Simulation summary

| formula | space group | case | method | remark | result |
|---|---|---|---|---|---|
| monoclinic Al₂As₂InN | No. 8 | - | DFT (r2SCAN) | - | E_f -0.53 eV atom⁻¹ |
| orthorhombic BeN₂Si (100) surface | No. 33 | 10.0 Å film | hybrid DFT (HSE06) | - | theoretical minimum direct band gap 3.862 eV |
| Sc8Bi3AsTe4 | R-3m | neutral Bi vacancy, 32-atom cell | r²SCAN+SOC | - | density of states within about 0.4 eV of the Fermi energy 0.610 states/eV per atom |
| rhombohedral CaIPSr | No. 160 | v_Sr⁰, 28-atom cell, from the pure elements | DFT (r2SCAN) | - | ΔEf 5.02 eV |
| orthorhombic Nb₅W₃ intermetallic | No. 65 | - | MACE-MPA-0 (machine-learned potential) | - | E_f -0.04 eV atom⁻¹ |
| orthorhombic HfZrNb₂Sn₂ intermetallic | No. 42 | - | optB86b-vdW | - | theoretical energy gap 0.00 eV |
| hexagonal Cs₂AgAuTe₂ (cesium silver gold telluride) | No. 187 | - | N12 | - | theoretical energy gap between occupied and unoccupied states 0.000 eV |
| orthorhombic TiTaRu₂ intermetallic | No. 65 | Fe_Ru (site 1 of 2), 1 in 12 | DFT (PBEsol) | - | ΔE_sub 0.36 eV |
| rhombohedral GeIn₄Se₈Sn | No. 160 | v_Se⁰ (next to 3 In and 1 Sn), 28-atom cell, from the pure elements | AM05 | doubtful: it includes the strain energy of another functional's geometry | ΔEf 0.72 eV |
| SrPdF6 | R-3 | O substituting for F, 1 in 24 | DD-r²SCANH | doubtful | theoretical width of the largest electronic gap close to EF 6.461 eV |
| L21 Ag₂DyIn (110) surface | - | 4.9 Å film | DFT (r2SCAN) | - | surface energy per unit area 0.70 J/m² |
| trigonal AsB₆P₂Sb₃ | No. 156 | P_As⁰, 48-atom cell | DFT (r2SCAN) | - | average nearest-neighbor outward relaxation at the defect site -0.074 angstrom; maximum atomic displacement in the host lattice 0.087 angstrom |
| triclinic Cd₄GaP₇ (cadmium gallium phosphide) | No. 1 | close pair | hybrid DFT (HSE06) | - | theoretical width of the largest electronic gap close to EF 0.920 eV; theoretical energy gap between occupied and unoccupied states 0.920 eV |
| tetragonal Co₂GePt₂Si | No. 99 | - | DFT (PBEsol) | - | c13 195.8 GPa; c33 344.0 GPa; c44 32.66 GPa; highest spin magnetic moment among all atomic sites 0.061 Bohr magnetons; ν_VRH 0.395 |
| orthorhombic CsPbBr₃ (cesium lead bromide) | No. 63 | (100)-oriented surface, 8.9 Å film | HISS+SOC | - | theoretical energy gap 3.10 eV |
| hexagonal Y₃MnAl₃Ge₂ (yttrium manganese aluminum germanide) | No. 189 | (101̄0)-oriented surface, 17.9 Å film | MS0 | not the ground state | theoretical energy gap 0.00 eV |